Simulation summary

Task: estimate the r2SCAN result for the 155Gd Mössbauer resonance in tetragonal Gd1 Pt2 Si2 (P4/nmm).
Answer: Gd Mössbauer isomer shift with respect to a source in SmPd3 0.64 mm/s, Gd quadrupole coupling constant 2.12 mm/s, main component Vzz of the EFG tensor at Gd 4.82 ×10²¹ V/m² and η of the EFG at Gd 0.02

Task: estimate the r2SCAN result for orthorhombic Al2 Si2 Y3 (Immm).
Answer: relative change in magnetic moment per unit volumetric strain, (dM/M)/(dV/V) -2.50 and bulk modulus B 80.9 GPa

Q: What does r²SCAN+rVV10 shifted to the HSE06 gap give for C13H9ClOS (P21)?
A: The principal refractive index at 589 nm (25° from a) is 2.03, the refractive index (589 nm, 30° from c) is 2.12 and the refractive index for 589 nm light polarised parallel to the b-axis is 2.13.

Q: What does r2SCAN give for Mg4Ag3Ga (P4/mmm)?
A: The nearest-neighbour bond length d(Mg–Ag) is 2.86 Å and the nearest-neighbour bond length d(Mg–Ga) is 2.89 Å.